With r2SCAN, we obtain for a (10-10)-oriented surface of Y₆CoBi₂ [P-62m] (spin polarization neglected) an E_surf of 0.80 J m⁻². With r2SCAN, we obtain for a (11-1)-oriented surface of Sc₈OsPt₂ [C2/m] an E_surf of 1.38 J m⁻². With r2SCAN, we obtain for the (11-1) surface of Cs2Na2IrO4 [C2/m] an E_surf of 0.35 J m⁻². Calculations on a (10-11)-oriented surface of HfN (hafnium mononitride) [P6₃/mmc] with r2SCAN yield an E_surf of 2.33 J m⁻². Calculations on a (100)-oriented surface of ZrAuIn [F-43m] with r2SCAN+rVV10 yield an E_surf of 1.97 J m⁻². With r2SCAN+rVV10, we obtain for a (011)-oriented surface of AgZnInTe₃ [C222₁] an E_surf of 0.40 J m⁻². Calculations on a (133)-oriented surface of Nb₈Fe [Fmmm] (spin polarization neglected) with r2SCAN yield an E_surf of 2.29 J m⁻². Calculations on a (012)-oriented surface of Cr₈O₂₁ [P1] with r2SCAN yield an E_surf of 0.24 J m⁻².